Ru (space group Fm-3m, no. 225), [111] tensile test under a steady hydrostatic tensile preload of 2 GPa, otherwise free to deform, stress and strain zeroed after preloading by r²SCAN → enthalpy per atom at 1% tensile strain relative to zero strain 2.4 meV atom⁻¹, enthalpy per atom at 2.5% tensile strain relative to zero strain 14.8 meV atom⁻¹
Al3Sc (space group Pm-3m, no. 221), L1_2, 4 GPa constant pressure, tensile load along [111], other stress components relaxed, stress and strain referenced to the state under pressure by r²SCAN (remark: past the first instability in r2SCAN) → enthalpy per atom at 32.5% tensile strain relative to zero strain 525.7 meV atom⁻¹
BAs (space group F-43m, no. 216), [111] tensile test under a steady hydrostatic tensile preload of 2 GPa, otherwise free to deform, stress and strain zeroed after preloading by r²SCAN → enthalpy per atom at 14.1% tensile strain relative to zero strain 203.1 meV atom⁻¹, enthalpy per atom at 15% tensile strain relative to zero strain 223.6 meV atom⁻¹, enthalpy per atom at 16.2% tensile strain relative to zero strain 250.8 meV atom⁻¹, enthalpy per atom at 17.5% tensile strain relative to zero strain 276.5 meV atom⁻¹